Calculated properties

formula	symmetry	case	theory	remark	result
gaseous Ta(SH)	-	name: (sulfanyl)tantalum	B2GP-PLYP-D3(BJ)//ωB97X-D3(BJ)	a ground state's spin is unsure; spin-contaminated	electronic energy of the quintet relative to the triplet 0.22 eV
Os-Al compound OsAl	Pm-3m	off-stoichiometric, +0.2 at.% Os	RPBE + transition-state theory with r2SCAN vibrations	the same calculation in r2SCAN missed its lab check on diffusion in compounds; uses lower magnetic states in which it wasn't relaxed; a lower path may exist	Arrhenius activation energy of the Os net-transport diffusion coefficient (not the tracer one) at 300 °C 3.52 eV; lg D of Os at 100 °C, mass-transport diffusivity rather than tracer diffusivity, D in cm² s⁻¹ -54.4; lg D of Os at 300 °C, mass-transport diffusivity rather than tracer diffusivity, D in cm² s⁻¹ -37.9; lg D of Os at 400 °C, mass-transport diffusivity rather than tracer diffusivity, D in cm² s⁻¹ -33.2
amorphous In-Ga-Zn oxide (In:Ga:Zn = 1:1:2)	-	O atom (neighbours Ga at 1.84 Å (which has 3 O), Ga at 1.92 Å (5 O), In at 2.21 Å (6 O); 2.84 Å from the defect) at an O vacancy (charge +1; the missing O was bonded to 1 Ga and 2 Zn; nearest metals Ga at 1.8 Å, Zn at 2.0 Å, Zn at 2.4 Å, Zn at 3.5 Å and Zn at 3.7 Å)	r2SCAN	not checked against measurements; a learned potential made the glass; this form is never the stable one in HSE06	¹⁷O Fermi contact term -66.0 MHz; smallest-magnitude ¹⁷O A-tensor principal component -53.1 MHz; ¹⁷O HFC tensor principal value of intermediate magnitude -53.7 MHz; principal ¹⁷O HFCC (largest in magnitude) -91.3 MHz
carbon-doped oxide (SiCOH) with two CH3 for every three Si (amorphous Si27C18O45H54 model)	-	reaction Si-CH3 + HBr → Si-Br + CH4 of one molecule with one Si-CH3 bond, for one representative 1.83 Å Si–C bond, attacked Si coordinated by 3 O and 1 C, leaving C by 3 H and 1 Si, at 109°, 110° and 113° to the breaking bond	PBE0-D3(BJ) on r2SCAN+rVV10 geometries	not checked against measurements; the glass is a bond-switching model	E(pre-reaction complex) − E(empty glass) − E(free molecule) -0.45 eV
the aqueous equilibrium [Fe(H2O)6]²⁺ + C6H4O2²⁻ ⇌ [Fe(C6H4O2)(H2O)4] + 2 H2O	-	ligand, in any protonation state: catecholate	ωB97M-V/SMD//B3LYP-D4 with no outer waters	this method missed its lab check; the method's mean absolute error on like measurements is 8.1 log units	decadic logarithm of the complexation constant at 25 °C 24.1; ΔG° of reaction at 25 °C -137.3 kJ/mol
H adsorbed on clean diamond C(100)-2×1 with unbuckled dimers, 11.9 atoms/nm²	-	in-plane supercell area: 1.01 nm2	r2SCAN+rVV10	from a provisional projection; r2SCAN+rVV10's magnetism here may be an artefact	mean ICOHP of the intact C–C back bonds before modification, for surface C bonded to 1 H of the added atoms -12.84 eV; mean ICOHP of remaining carbon–carbon back bonds after the modification at surface C attached to 1 added H -10.12 eV
the aqueous cleavage of the P-O bond of PO(OH)2-OSi(OH)3 (a cluster model of phosphosilicate glass) by HF	-	3 further explicit waters, etchant at 1 mol/L, associative path	ωB97M-V/SMD//B3LYP-D4	this method missed its lab check	Δ‡G at 25 °C (greatest increase from the reactants or any preceding local minimum) 106.0 kJ/mol; common logarithm of the transition-state theory (TST) rate per bond per second in 1 molar etchant at 25 °C -5.8; log10 k_Eyring (second order, per bond, k in L mol⁻¹ s⁻¹, dilute limit, 25 °C) -5.5
gallium phosphide (GaP)	F-43m	interstitial O at the P-core 90° Lomer dislocation, Burgers vector 1/2⟨110⟩, line along ⟨110⟩, glide plane (001), core structure: 5/7 ring, one defect per 15.4 Å of line	HSE06 on r2SCAN geometries	the same calculation in r2SCAN missed its lab check in Si; the crystal between the cell's cores is strongly sheared	binding energy to the dislocation (positive = attractive) at a Fermi level 0.37 eV above the VBM 1.37 eV; binding energy to the dislocation (positive = attractive) at a Fermi level 1.59 eV above the VBM 2.07 eV
a shorted capacitor of tetragonal (P4mm) PbZr0.5Ti0.5O3 (001) between Ag(001) electrodes	-	17 cation planes thick, ending in PbO, ordered alloy, fcc Ag strained to fit the film, single domain, at the interface that the polarization points toward	r2SCAN+rVV10	not checked against measurements; an interface reacted	interplanar distance from the film's interfacial cation layer to the nearest electrode plane 2.42 angstrom; corrugation of the electrode plane nearest the film 0.00 angstrom; Bader charge summed over the near half of the electrode, per interface area -0.89 e/nm²; mean QTAIM charge of the outermost O atoms in the film -1.20 e; signed distance from the film's outermost cation plane to its outermost oxygen atom (outward positive) -0.34 angstrom
polar orthorhombic (Pca21) Hf0.5Zr0.5O2 with Gd on 12.5% of the cation sites and compensating vacancies on 3.12% of the O sites	-	(001) film with εxx = εyy = -2% in the film plane, one quasirandom Hf14Zr14Gd4O62 supercell, monodomain, index 1 for the long axis, index 3 for the polarization direction relative to fluorite	PBEsol	not checked against measurements	elastic stiffness constant C44 70 GPa; elastic stiffness constant C55 70 GPa; elastic stiffness constant C66 103 GPa
gaseous SiBr4	-	name: silicon tetrabromide	ωB97X-D3(BJ)	-	zero-point energy 0.149 eV; smallest harmonic wavenumber 87 1/cm; harmonic wavenumber of the highest-frequency mode 519 1/cm
otherwise H-covered Ge(001)-2×1	-	reaction SiH2Cl2(g) → SiH2Cl* + Cl* (dissociative adsorption) at the two atoms of one dimer (bare Ge and bare Ge), 2.56 nm² cell	HSE06-D3(BJ)//r2SCAN+rVV10	r2SCAN+rVV10 missed its lab check on barriers	transition-state energy relative to the adsorbed state 0.38 eV; transition-state energy relative to the separated reactants -0.20 eV; reverse activation barrier Ea(rev) 1.57 eV; energetic span δE, max(Ej − Ei) with state j after state i 0.38 eV
gas-phase reaction Si(CH3)2(N(CH3)2)2 + B(OH)(OSiH3)2 → Si(CH3)2(N(CH3)2)(OB(OSiH3)2) + HN(CH3)2	-	second reactant: a molecular model of boron's hydroxyl; surface modeled: silica	ωB97X-D3(BJ)	-	Si–N interatomic distance for the bond that reacts in the first reactant 1.73 angstrom; BO_Mayer(Si–N) of the reacting bond in reactant 1 1.09; first reactant's Hirshfeld charge on silicon 0.43 e; length of the reacting H–O bond in the second reactant 0.96 angstrom; Mayer bond order (MBO) of the reactive H–O bond in the second reactant 0.91
atomic Cl adsorbed on fluorinated α-Al2O3(0001), with 5.1 terminal F and 5.1 bridging F per nm²	-	0.73 adsorbates per nm²	r2SCAN+rVV10	-	slab deformation energy 0.35 eV; interaction term of the adsorption energy, with adsorbate and surface in their deformed geometries -0.94 eV; change in nonlocal dispersion energy on adsorption -0.15 eV; change in vibrational zero-point energy (ZPE) due to adsorption 0.02 eV; highest normal-mode wavenumber of the adsorbate in the harmonic approximation 165 1/cm
clean (110) facet of W	-	reaction Hf(NO3)4 → HfN4O12* (with its ring open) at a full inhibitor layer of acetic acid (bound by AcOH → C2H3O2* + ½ H2; 7.4 per nm²), 1.48 nm² periodic slab model	r2SCAN+rVV10	not checked against measurements; its electronic state is in doubt; other bonds change too; the inhibitors move aside, over an unknown barrier	reaction energy from the separated reactants to the adsorbed products -2.77 eV
beta-Ga2O3	C2/m	nearest-neighbor N_O–N_O pair, charge +1, spin 1/2, on the O site with 3 Ga at a mean 1.87 Å and the O site with 3 Ga at a mean 1.87 Å, about C2h symmetry, nucleus: Ga with 4 O at 1.83 to 1.86 Å, 4.16 Å from the atom with the most spin, mean of 4 alike	HSE06	this charge is never the stable one; the isotropic part lacks core polarization	gallium-69 hyperfine parameter along the principal axis of weakest coupling -2.24 MHz; middle principal value of A(⁶⁹Ga) by magnitude -2.75 MHz; ⁶⁹Ga principal hyperfine coupling constant (largest in magnitude) -2.86 MHz